First-principles data

With SevenNet-l3i5 (machine-learned potential), we obtain for NaLiAl$_{2}$O$_{4}$ (sodium lithium aluminum oxide) (space group C2/m) a heat of formation of -2.61 eV per atom.

Calculations on a slab cut parallel to the (11$\bar{2}$0) plane of CoPdNi intermetallic (thickness: approx. 8 Å) with r²SCAN yield a magnetization M of 1.03 Bohr magnetons per atom.

Calculations on In$_{2}$SeTe (space group R3m) with PBE+D3(BJ) yield an elastic constant C$_{44}$ of 11.03 GPa.

Calculations on antimony incorporated on the hafnium sublattice (SbHf) (next to 6 Se) in HfSSe (space group P$\bar{3}$m1) (sublattice concentration 1/8) with PBE+D3(BJ) yield a cell length a of 3.687 Å, a lattice parameter c of 11.86 Å, an average distance from the dopant site to its 6 nearest neighbors of 2.724 Å and a volumetric strain based on volume per atom of 1.856 %.

With PET-MAD-S 1.6 (machine-learned potential), we obtain for VMoN$_{2}$ (vanadium molybdenum nitride) (space group P$\bar{6}$m2) a heat of formation of -0.94 eV per atom.

With GGA-PBEsol, we obtain for As substituting for S in PtS (space group P42/mmc) (under -0.75% of biaxial strain in the (001) plane, 6.25% As) a cell length a of 3.449 Å, a lattice parameter c of 6.161 Å, an average distance from the dopant site to its 4 nearest neighbors of 2.372 Å and a volumetric strain based on volume per atom of 0.894 %.

Calculations on a neutral C vacancy (site 4 of 4) in C4Si (space group R-3m) (70-atom cell, C-rich) with GGA-PBEsol yield a formation energy of 4.18 eV.

With LDA, we obtain for a neutral silicon monovacancy (VSi) in dihafnium silicide (space group I4/mcm) (24-atom simulation cell) an electronic density of states near the Fermi level (within about 0.4 eV) of 0.547 states/eV per atom.

With RPBE, we obtain for TiAl2GaO6 (space group R3) a largest local spin magnetic moment μ$_{spin}$ of 0.776 μ_B.

With GFN1-xTB (tight binding), we obtain for GeSi$_{3}$ (space group P$\bar{4}$m2) a θ$_{D}$ from elastic constants of 452.5 K.

With r²SCAN, we obtain for a neutral sulfur monovacancy (VS) (site 2 of 2) in Pb$_{5}$S$_{4}$Se (space group C2/m) (30-atom simulation cell) a theoretical HOMO-LUMO gap of 0.357 eV.

Calculations on the (010) surface of SrCaPt2Cd (space group Imm2) (5.8 Å film) with SevenNet-0 (machine-learned potential) yield a surface formation energy of 0.73 J m⁻².

Calculations on a nanosheet of nickel chromate with GGA-PBEsol yield a magnetization M of 0.33 Bohr magnetons per atom.

With SCAN, we obtain for CsCl-type HgLa (space group Pm$\bar{3}$m) (remark: doubtful) an electronic density of states near the Fermi level (within about 0.4 eV) of 0.969 states/eV per atom.

Calculations on a (001) slab of PdAu$_{2}$ intermetallic (space group I4/mmm) (thickness t = 17.8 Å) with EAM (force field) yield a surface formation energy of 1.11 J m⁻².

With GGA-PBE, we obtain for LuAu2In (space group Fm-3m) an electronic density of states near the Fermi level (within about 0.4 eV) of 0.383 states/eV per atom.